| crystal | symmetry | method | remark | highest zone-center phonon [cm-1] |
|---|---|---|---|---|
| Ag2 Ca1 Sn2 Y1 | P-3m1, no. 164 | HSE06 | without LO-TO splitting | 194 |